DFT results

Task: estimate the r2SCAN meta-GGA result for Al incorporated on the Hg sublattice (AlHg) (site 2 of 2) in tetragonal Hg2SnSiAs4 (space group I-4, No. 82) (1 in 8).
Answer: length of lattice vector a 5.993 Å, lattice parameter c 11.64 Å, ⟨dNN⟩ (dopant site, 4-fold coordination) 2.544 Å and ΔV/V (per-atom volumes) -0.507 %

Q: What does r2SCAN meta-GGA give for B incorporated on the C sublattice (BC) in hexagonal Nb2AuC (space group P6_3/mmc, No. 194) (1 in 8)?
A: The length of lattice vector a is 3.164 Å, the lattice parameter c is 13.87 Å, the ⟨dNN⟩ (dopant site, 6-fold coordination) is 2.209 Å and the ΔV/V (per-atom volumes) is 0.431 %.

Q: What does HSE06 hybrid DFT give for the (100) surface of orthorhombic Hf2ZrO (space group Pnna, No. 52) (8.3 Å film)?
A: The calculated band gap Eg is 0.00 eV.

Q: What does DD-r2SCANH give for neutral interstitial Cu (Cu_i) in trigonal Zn3Se2Te (space group P3m1, No. 156) (24-atom cell) (remark: doubtful)?
A: The total magnetization of the cell is 0.000 μ_B and the max. atomic spin moment ms is 0.000 μ_B.

Q: What does HSE06 hybrid DFT give for hexagonal Y3NiAl3Ge2 (space group P-62m, No. 189)?
A: The calculated band gap Eg is 0.00 eV.

Q: What does r2SCAN+D3(BJ)-ATM give for the (100) surface of orthorhombic HfV2P (space group Cmcm, No. 63) (8.3 Å film)?
A: The density of states within about 0.2 eV of the Fermi energy is 0.736 states/eV per atom.

Q: What does HSE06 hybrid DFT give for the (100) surface of tetragonal CaCu2GeSe4 (space group I-42m, No. 121) (6.1 Å film)?
A: The VBM depth below vacuum is 5.50 eV.

Task: estimate the DFT (PBEsol) result for the (11-20) surface of rhombohedral Mg2Cd3S3Se2 (space group R3m, No. 160) (4.1 Å film).
Answer: CBM depth below vacuum 3.65 eV

Q: What does DFT-LDA give for the (001) surface of tetragonal Ba2ScO4 (space group I4/mmm, No. 139) (19.8 Å film)?
A: The density of states within about 0.2 eV of the Fermi energy is 1.200 states/eV per atom.

Task: estimate the r2SCAN+rVV10 result for Ge incorporated on the In sublattice (GeIn) in orthorhombic YScInN3 (space group Pmmn, No. 59) (1 in 8).
Answer: substitutional energy 1.88 eV

Task: estimate the BLYP result for the (110) surface of cubic Ba2SrSeO6 (space group Fm-3m, No. 225) (11.8 Å film).
Answer: calculated lowest direct band-gap energy E_dir 1.957 eV

Q: What does HSE06 hybrid DFT give for the (100) surface of orthorhombic Zr5FePt2 (space group Pbam, No. 55) (10.7 Å film) (remark: doubtful: it includes the strain energy of another functional's geometry)?
A: The γ_surf is 1.55 J/m^2.